DFT results

When fluorine substituting for oxygen in amorphous InGaZnO<sub>4</sub> (average over sites) is calculated with hybrid DFT (HSE06) (remark: a learned potential made the glass; not checked against measurements; a lower hop is often missed; one hop doesn't show how mobile it is; the sites that gave a value needn't be typical), the lowest single-jump migration energy of F (charge +1) is 1.82 eV.